| compound | symmetry | method | W–P nearest-neighbor distance [Å] | W–Al nearest-neighbor distance [Å] |
|---|---|---|---|---|
| WAlP | I4mm, no. 107 | r2SCAN meta-GGA | 2.52 | 2.60 |